First-principles data

w-Al0.67Sc0.33N:Y with Y at 16.7% of cation sites, (0001) layer under equibiaxial strain of 0%, one Al24Sc16Y8N48 special quasi-random cell, domain-wall-free polarity inversion through the h-BN-like layered structure by r2SCAN+rVV10 -> spontaneous polarization (half the charge switched along c) 89.5 μC/cm², mean travel of the anions relative to the cations 0.915 Å, effective charge of an anion over its travel -3.07 e
w-GaN:Gd with Gd at 33.3% of cation sites, (0001) layer under equibiaxial strain of +2%, one Ga32Gd16N48 special quasi-random cell, domain-wall-free polarity inversion through the h-BN-like layered structure by r2SCAN+rVV10 -> spontaneous polarization (half the charge switched along c) 97.7 μC/cm², mean travel of the anions relative to the cations 1.083 Å, effective charge of an anion over its travel -3.08 e
wurtzite ZnO:Y with 12.5% cation-site substitution and 6.25% of cation sites vacant for charge compensation, zero external stress, single Zn39Y6O48 SQS cell, concerted ferroelectric switching via layered hexagonal geometry by DFT-r2SCAN (remark: includes an atom's hop to another site) -> spontaneous polarization (half the charge switched along c) 87.1 μC/cm²
wurtzite ZnO with Y on 8.33% of the cation sites and compensating vacancies on 4.17% of the cation sites, stress-free, one quasi-random Zn42Y4O48 cell, uniform polarization reversal through the layered hexagonal structure by DFT (LDA) -> spontaneous polarization (half the charge switched along c) 88.2 μC/cm²